## HfTi3Ge2C6 in P3m1
PBEsol results
formation enthalpy: 0.08 eV/atom

## Ba2SrS3 in Immm
r2SCAN+rVV10 results
formation enthalpy: -2.50 eV/atom